When the (101) surface of Ho16Ga31Sb [Cm] is calculated with RPBE, the RPBE adsorption energy of H is -0.21 eV. When cubic boron monophosphide is calculated with the study of doping limits (r2SCAN, against HSE06's band edges), the p-type doping limit relative to the valence band maximum is -0.94 eV and the n-type pinning energy below the CBM is -1.01 eV. We ran r2SCAN meta-GGA on AsN₅₀Ta₂₉ [Cm, monoclinic] and found that its shear modulus is 107 GPa and its Young's modulus of elasticity is 281 GPa. We ran HSE06 hybrid DFT on CdIn₂P₄Si [I4̄, tetragonal] and found that its E_f is -0.28 eV/atom. When TlSbO2 [C2/c] is calculated with r2SCAN meta-GGA, the volume is 21.3 Å3/atom. When BrKMg₁₆Te₃₁Zn₁₅ [Cm, monoclinic] is calculated with HSEsol, the volume is 31.0 Å3/atom. When H at an interstitial site in zinc orthosilicate phase IV is calculated with the study of a defect (r2SCAN, against HSE06's band edges), the E_form (mid-gap Fermi level, growth conditions favoring the defect) is 0.14 eV. We ran the study of adsorption in HSE06+D4 (starting from r2SCAN+rVV10's structures) on the (001) surface of ReBr4 [C2/m] and found that its energy of adsorption of CO from the D4-corrected HSE06 hybrid functional is -0.11 eV. When the neutral Cu vacancy in AlCuP₄Si₂ [I4̄, tetragonal] (copper-rich environment) is calculated with r2SCAN meta-GGA, the formation energy is 1.91 eV. When Ag₂Se (silver(I) selenide) [P2₁2₁2₁, orthorhombic] is calculated with r2SCAN meta-GGA, the density is 8.11 g/cm3, the decomposition energy (negative if stable) is -60 meV atom⁻¹, the cohesive energy Ec is 2.89 eV/atom and the density of states at the Fermi level is 0.02 per eV per atom. In the lab, it shows a density of 8 g/cm³ and a cohesive energy of 2.91 eV per atom (heats of formation). When Rb₂STe [R3m, rhombohedral] is calculated with r2SCAN+rVV10, the shear modulus is 6 GPa and the Young's modulus of elasticity is 17 GPa. When CuKO₁₂U₂V₂ [Pc, monoclinic] is calculated with r2SCAN meta-GGA, the density is 5.02 g/cm3, the decomposition energy (negative if stable) is 27 meV atom⁻¹ and the cohesive energy Ec is 5.98 eV/atom. We ran r2SCAN+U on a (001)-oriented surface of V₂O₅ (vanadia) [P4/n, tetragonal] (on: anion) and found that its H adsorption energy at an anion site is -0.60 eV. We ran r2SCAN meta-GGA on As₁₀Bi₆O₂₃ [P1, triclinic] and found that its volume is 16.2 Å3/atom. We ran r2SCAN meta-GGA on the (10-14) surface of Pd3Al5 [R-3m] and found that its surface energy γ is 1.26 J/m^2. When Al₄CuF₁₆H₁₅N₄ [P1, triclinic] is calculated with r2SCAN+rVV10, the net magnetization is 0.00 Bohr magnetons per atom. When Be₂PoTe [Pmc2₁, orthorhombic] is calculated with HSE06 hybrid DFT, the calculated band gap is 2.38 eV. We ran r2SCAN+rVV10 on BeCu₂SnTe₄(211) [I4̄, tetragonal] (remark: may be polar) and found that its surface energy γ is 0.58 J/m^2. We ran r2SCAN meta-GGA on CdIn3GeN5 [C2221] and found that its density is 6.84 g/cm3, its decomposition energy (negative if stable) is 26 meV atom⁻¹ and its cohesive energy Ec is 3.69 eV/atom. When NbPdSeTa₆ [P4/nmm, tetragonal] is calculated with rev-vdW-DF2, the E_f is -0.23 eV/atom. When BiNaSe₂Sr₃ [C2, monoclinic] is calculated with r2SCAN meta-GGA, the net magnetization is 0.00 Bohr magnetons per atom. We ran r2SCAN+rVV10 on Al₅ILiSb₅ [R3m, rhombohedral] and found that its net magnetization is 0.00 Bohr magnetons per atom. We ran r2SCAN+U on HfMg₂O₆Ti [R3̄, rhombohedral] and found that its shear modulus is 87 GPa and its Young's modulus of elasticity is 222 GPa. When Bi₃CsTi₁₁ [P3̄m1, trigonal] is calculated with r2SCAN+rVV10, the shear modulus is 21 GPa and the Young's modulus of elasticity is 56 GPa. When perovskite bismuth indate [Pna2₁, orthorhombic] is calculated with r2SCAN meta-GGA (remark: with spin-orbit coupling), the decomposition energy (negative if stable) is 33 meV atom⁻¹. When a (011)-oriented surface of CuReO₄ (copper(I) perrhenate) [Pnma, orthorhombic] is calculated with r2SCAN+U+rVV10, the surface energy γ is 0.39 J/m^2. We ran r2SCAN meta-GGA on PdTi39N40 [I4/m] and found that its volume is 9.5 Å3/atom. When O₂₇SiSr₂₆ [R3m, rhombohedral] is calculated with HSE06 hybrid DFT, the calculated band gap is 2.16 eV. When Li3Ag2AuGa4Al2O12 [C2/m] is calculated with r2SCAN meta-GGA, the shear modulus is 67 GPa and the Young's modulus of elasticity is 176 GPa. We ran r2SCAN meta-GGA on GeSiW₆ [P4mm, tetragonal] and found that its E_f is -0.02 eV/atom. When In2TeS4 [I4/m] is calculated with r2SCAN+rVV10, the E_f is -0.50 eV/atom. We ran r2SCAN meta-GGA on La₆N₂SnZn(111) [Fm3̄m, cubic] and found that its surface energy γ is 1.05 J/m^2.